r²SCAN gives AlAs5Ga2In2 (space group R3m) a calculated bandgap of 0.3 eV. GGA-PBE predicts that O4TaTi(110) surface (space group I4_1md) (4.8 Å slab) has a γ_surf of 0.9 J m⁻².